First-principles data

r²SCAN predicts that tetragonal MgP4Si2Zn in #82 (carriers: holes, per-atom: 0.05) has a r2SCAN superconducting transition temperature at a doping of 0.05 holes per atom of 3.8 K, a superconducting Tc from an anisotropic r2SCAN calculation at a hole concentration of 0.05 per atom of 4.4 K, a r2SCAN electron-phonon coupling constant λ at a doping of 0.05 holes per atom of 0.53 and a r2SCAN logarithmically averaged phonon energy ħω_log at a doping of 0.05 holes per atom of 24.5 meV.
r²SCAN gives tetragonal AlCuGeTe4 in #82 (carriers: holes, per-atom: 0.05) a r2SCAN superconducting transition temperature at a doping of 0.05 holes per atom of 0.0 K, a superconducting Tc from an anisotropic r2SCAN calculation at a hole concentration of 0.05 per atom of 0.0 K, a r2SCAN electron-phonon coupling constant λ at a doping of 0.05 holes per atom of 0.24 and a r2SCAN logarithmically averaged phonon energy ħω_log at a doping of 0.05 holes per atom of 9.2 meV.
r²SCAN predicts that orthorhombic CdMg2Se5Zn2 in #44 (carriers: holes, per-atom: 0.05) has a r2SCAN superconducting transition temperature at a doping of 0.05 holes per atom of 0.0 K, a superconducting Tc from an anisotropic r2SCAN calculation at a hole concentration of 0.05 per atom of 0.0 K, a r2SCAN electron-phonon coupling constant λ at a doping of 0.05 holes per atom of 0.233 and a r2SCAN logarithmically averaged phonon energy ħω_log at a doping of 0.05 holes per atom of 9.7 meV.